DFT results

rev-vdW-DF2//r2SCAN+rVV10 predicts that HfI4 adsorbed on β-Si3N4(0001) with 6.0 OH and 6.0 NH per nm² (1.50 nm² cell) (remark: not checked against measurements; includes a surface proton's move; the slab has a lower form) has an energy of molecular adsorption, with negative values meaning bound of -1.29 eV.